DFT results

## monoclinic CuMnAu2O6 (C2/c, #15)
r²SCAN+U shifted to the HSE06 gap results
refractive index n_b at 589 nm: 2.42
refractive index at 589 nm at 12° to the c axis: 3.14
RI at 589 nm (vibration direction 12° from a): 3.56

## MnCmO3 (Pnma)
r²SCAN+U shifted to the HSE06 gap results
n_a(589 nm): 2.54
refractive index n_b at 589 nm: 2.44
real part of the refractive index for E ∥ c at 589 nm: 2.64

## RbKSnCl4 (I4mm)
r²SCAN+rVV10 shifted to the HSE06 gap results
refractive index perpendicular to the c axis at 589 nm: 2.72
real part of the refractive index for E ∥ c at 589 nm: 1.84

## orthorhombic Al2SeO6 (Pnnm, #58)
r²SCAN shifted to the HSE06 gap results
n_a(589 nm): 1.79
refractive index n_b at 589 nm: 1.88
real part of the refractive index for E ∥ c at 589 nm: 1.85

## hexagonal RbKSc2S4 (P-6m2, #187)
r²SCAN shifted to the HSE06 gap results
refractive index perpendicular to the c axis at 589 nm: 2.42
real part of the refractive index for E ∥ c at 589 nm: 2.25

## monoclinic K2CaCu2Br6 (C2/m, #12)
r²SCAN+rVV10 shifted to the HSE06 gap results
refractive index at 589 nm at 11° to the c axis: 1.80
refractive index n_b at 589 nm: 1.83
RI at 589 nm (vibration direction 20° from a): 1.84

## monoclinic CsRbBi2O4 (C2, #5)
r²SCAN shifted to the HSE06 gap results
refractive index n_b at 589 nm: 1.94
refractive index nearly perpendicular to (100) at a wavelength of 589 nm: 1.99
refractive index at 589 nm at 5° to the c axis: 2.13

## V3O5F (P-1)
r²SCAN+U shifted to the HSE06 gap results
RI at 589 nm (vibration direction 16° from a): 2.18
index of refraction at 589 nm along a principal axis tilted 26° from b: 2.51
refractive index at 589 nm at 39° to the c axis: 2.80

## monoclinic RbHCl (P21/c, #14)
r²SCAN+rVV10 shifted to the HSE06 gap results
refractive index at 589 nm at 41° to the c axis: 1.48
refractive index n_b at 589 nm: 1.48
RI at 589 nm (vibration direction 39° from a): 1.50

## orthorhombic CrThO4(IO3)2 (P212121, #19)
r²SCAN shifted to the HSE06 gap results
n_a(589 nm): 2.09
refractive index n_b at 589 nm: 2.15
real part of the refractive index for E ∥ c at 589 nm: 2.23

## tetragonal Ag2HgGeS4 (I-42m, #121)
r²SCAN shifted to the HSE06 gap results
refractive index perpendicular to the c axis at 589 nm: 2.79
real part of the refractive index for E ∥ c at 589 nm: 2.92

## skutterudite Sn3Ir2Se3
r²SCAN shifted to the HSE06 gap results
refractive index perpendicular to the c axis at 589 nm: 4.38
real part of the refractive index for E ∥ c at 589 nm: 4.39

## TiP2S8 (P-4n2)
r²SCAN+rVV10 shifted to the HSE06 gap results
refractive index perpendicular to the c axis at 589 nm: 2.64
real part of the refractive index for E ∥ c at 589 nm: 2.55

## monoclinic KMnO2 (P21/m, #11)
r²SCAN+U shifted to the HSE06 gap results
refractive index at 589 nm at 26° to the c axis: 1.73
RI at 589 nm (vibration direction 31° from a): 1.91
refractive index n_b at 589 nm: 2.07

## monoclinic BiZnO2Cl (P21/m, #11)
r²SCAN shifted to the HSE06 gap+SOC results
RI at 589 nm (vibration direction 22° from a): 2.08
refractive index n_b at 589 nm: 2.15
refractive index at 589 nm at 21° to the c axis: 2.15

## orthorhombic Ba2Pt(OH)8 (Pbca, #61)
r²SCAN shifted to the HSE06 gap results
n_a(589 nm): 1.80
refractive index n_b at 589 nm: 1.82
real part of the refractive index for E ∥ c at 589 nm: 1.82

## monoclinic C4H2Cl2N4O3 (P21/c, #14)
r²SCAN+rVV10 shifted to the HSE06 gap results
refractive index nearly perpendicular to (100) at a wavelength of 589 nm: 1.64
refractive index n_b at 589 nm: 1.87
refractive index at 589 nm at 9° to the c axis: 2.01

## trigonal Rb3RuO5 (P3121, #152)
r²SCAN shifted to the HSE06 gap results
refractive index perpendicular to the c axis at 589 nm: 1.92
real part of the refractive index for E ∥ c at 589 nm: 1.80

## monoclinic LiUBrF4 (C2/m, #12)
r²SCAN+U shifted to the HSE06 gap results
refractive index n_b at 589 nm: 1.58
index of refraction at 589 nm for light polarized perpendicular to the ab-plane: 1.70
n_a(589 nm): 1.75

## tetragonal YAs2O4Cl (P4212, #90)
r²SCAN shifted to the HSE06 gap results
refractive index perpendicular to the c axis at 589 nm: 2.17
real part of the refractive index for E ∥ c at 589 nm: 2.10

## Ba3YTi2O8 (P-1)
r²SCAN+U shifted to the HSE06 gap results
refractive index (589 nm, nearly ⊥ ab plane): 1.66
RI at 589 nm (vibration direction 35° from a): 2.07
index of refraction at 589 nm along a principal axis tilted 50° from b: 2.22

## monoclinic Fe5O2F8 (P21, #4)
r²SCAN+U shifted to the HSE06 gap results
refractive index n_b at 589 nm: 1.82
RI at 589 nm (vibration direction 20° from a): 1.82
refractive index at 589 nm at 37° to the c axis: 1.89

## monoclinic Al2Ge2O7 (P21/c, #14)
r²SCAN shifted to the HSE06 gap results
refractive index at 589 nm at 25° to the c axis: 1.69
refractive index n_b at 589 nm: 1.71
RI at 589 nm (vibration direction 11° from a): 1.73

## C9H14O5 (P21)
r²SCAN+rVV10 shifted to the HSE06 gap results
refractive index at 589 nm at 32° to the c axis: 1.56
refractive index n_b at 589 nm: 1.57
RI at 589 nm (vibration direction 11° from a): 1.60

## monoclinic RbNa7Co2O6 (C2/m, #12)
r²SCAN shifted to the HSE06 gap results
RI at 589 nm (vibration direction 35° from a): 1.80
index of refraction at 589 nm along a principal axis tilted 3° from b: 1.81
refractive index at 589 nm at 34° to the c axis: 1.82

## orthorhombic chromium oxybromide (Pmmn, #59)
r²SCAN+U+rVV10 shifted to the HSE06 gap results
n_a(589 nm): 2.35
refractive index n_b at 589 nm: 2.15
real part of the refractive index for E ∥ c at 589 nm: 2.24

## rhombohedral AgNpCl6 (R-3, #148)
r²SCAN+rVV10 shifted to the HSE06 gap results
refractive index perpendicular to the c axis at 589 nm: 2.20
real part of the refractive index for E ∥ c at 589 nm: 2.47

## orthorhombic lanthanum hafnium oxynitride (I212121, #24)
r²SCAN shifted to the HSE06 gap results
n_a(589 nm): 2.47
refractive index n_b at 589 nm: 2.40
real part of the refractive index for E ∥ c at 589 nm: 2.32

## monoclinic C4H2KN3O (P21/c, #14)
r²SCAN+rVV10 shifted to the HSE06 gap results
refractive index n_b at 589 nm: 1.53
refractive index at 589 nm at 31° to the c axis: 1.69
RI at 589 nm (vibration direction 27° from a): 1.91

## monoclinic C7H7Br (P21, #4)
r²SCAN+rVV10 shifted to the HSE06 gap results
refractive index nearly perpendicular to (100) at a wavelength of 589 nm: 1.75
refractive index at 589 nm at 3° to the c axis: 1.87
refractive index n_b at 589 nm: 1.98

## monoclinic Mn(CO3)(SO4) (P21/m, #11)
r²SCAN+U+rVV10 shifted to the HSE06 gap results
refractive index nearly perpendicular to (100) at a wavelength of 589 nm: 1.88
refractive index n_b at 589 nm: 1.94
refractive index at 589 nm at 8° to the c axis: 2.28

## orthorhombic CsCF5 (Amm2, #38)
r²SCAN shifted to the HSE06 gap results
n_a(589 nm): 1.39
refractive index n_b at 589 nm: 1.40
real part of the refractive index for E ∥ c at 589 nm: 1.40